| Formula | Space group | Method | me* [m₀] |
|---|---|---|---|
| MnZn4S5 | P63mc, hexagonal | PBE | 2.49 |